Calculated properties

At the r2SCAN level, the (001) surface of Ag2CdSnTe2Se2 in Fmm2 shows a surface energy of 0.22 J/m2.

According to r2SCAN, the (151) surface of NbGaSi in Cmcm has a surface energy of 1.76 J/m2.

According to r²SCAN+rVV10, the (211) surface of L12 Pd3Sn in Pm-3m has a surface energy of 1.81 J/m2.

According to r2SCAN, the (211) face of GaTa4Si in P4/mcc has a surface energy of 2.65 J/m2.

According to PBEsol, the (001) face of ScNdSi in I4/mmm has a surface energy of 0.79 J/m2.

According to r2SCAN, the (0001) face of Sn3Pb3Mn10 in P-62m has a surface energy of 0.65 J/m2.

According to r²SCAN+rVV10, the (11-21) face of Au3BaLi2 in P6/mmm has a surface energy of 0.70 J/m2.

At the r2SCAN level, the (310) face of IrHf5Sb2 in I4/mcm shows a surface energy of 1.50 J/m2.

According to r2SCAN, the (10-10) face of FeLaTeO6 in P312 has a surface energy of 1.14 J/m2.

According to r2SCAN, the (010) face of Ti2Al5NaO12 in Pbam has a surface energy of 1.21 J/m2.

At the r²SCAN+rVV10 level, the (0001) face of GaBiO3 in R3c shows a surface energy of 1.25 J/m2.

At the r2SCAN level, the (310) surface of NaBa16Cu31O32 in C2/m shows a surface energy of 0.72 J/m2.

According to r2SCAN, the (11-20) face of Mn3Ta in P3m1 has a surface energy of 2.22 J/m2.

At the r2SCAN level, the (12-32) face of Be17Nb2 in R-3m shows a surface energy of 2.77 J/m2.

At the r2SCAN level, the (102) face of ZnMoTi2 in P4/mmm shows a surface energy of 2.16 J/m2.

At the r2SCAN level, the (010) surface of Ni5Ga3 in Cmmm (no spin) shows a surface energy of 1.88 J/m2.